A (110) slab of Fr₃FeF₆ (Fm-3m) (t_film = 10.1 Å) was studied in DFT (r2SCAN), where its largest local magnetic moment (spin contribution) equals 4.172 μ_B.
Within hybrid DFT (HSE06), a neutral Nb-site vacancy (V_Nb) in Nb₂CSe₂ (P-3m1) (35-atom simulation cell, with respect to the elemental phases) (remark: doubtful: it includes the strain energy of another functional's geometry) is found to have a ΔE_f of 6.12 eV.
Within HSE12s+SOC, WMoCr (P4/nmm) is found to have a near-Fermi-level density of states (DOS, window half-width ≈ 0.2 eV) of 0.323 states/eV per atom.
CoVO₄ (C2/m) was studied in DFT (PBEsol), where its arithmetic mean of the Voigt and Reuss shear moduli equals 85.06 GPa, its VRH Young's modulus equals 222.8 GPa, its Poisson's ratio (Voigt–Reuss–Hill average) equals 0.309, its polycrystalline P-wave velocity equals 8.179 km/s and its transverse acoustic velocity v_T in polycrystalline form equals 4.296 km/s.
A vanadium substitutional on Ge (6-fold site) in titanite-type CaGe₂O₅ (C2/c) (1 out of 8) was studied in hybrid DFT (HSE06), where its calculated largest gap near E_F equals 3.470 eV, its calculated highest occupied to lowest unoccupied eigenvalue gap equals 3.470 eV, its net spin magnetic moment per cell equals 1 μ_B and its largest local magnetic moment (spin contribution) equals 0.843 μ_B.
Within DFT (PBEsol), Cs₄CuAg₃O₄ (Fmm2) (remark: doubtful) is found to have a static relative permittivity of 8.1.
A Re substitutional on Si (Re_Si) in C54 TiSi₂ (Fddd) (1 out of 24) was studied in DFT (r2SCAN), where its unit-cell edge length a equals 4.788 Å, its b lattice parameter equals 8.214 Å, its unit-cell parameter c equals 8.580 Å, its average distance from the dopant site to its 10 nearest neighbors equals 2.665 Å and its change in cell volume per atom equals 0.729 %.
Within hybrid DFT (HSE06), PdTeO₃ (P2₁/m) is found to have a conduction-band effective mass of 0.56 m0.
A (100) slab of CsAsF₄ (C2) (t_film = 11.4 Å) was studied in hybrid DFT (HSE06), where its calculated band gap equals 6.20 eV.
The (100) surface of NbRh2Zn (I4/mmm) (4.0 Å film) was studied in hybrid DFT (HSE06), where its calculated band gap equals 0.00 eV.
A neutral Si-site vacancy (V_Si) (6-fold site) in LaRhSi₂ (P2₁/m) (32-atom simulation cell, with respect to the elemental phases) was studied in hybrid DFT (HSE06) (remark: doubtful: it includes the strain energy of another functional's geometry), where its ΔE_f equals 1.36 eV.
A (100) slab of YScAs (P4/nmm) (t_film = 6.1 Å) was studied in MS-PBEl, where its calculated band gap equals 0.00 eV.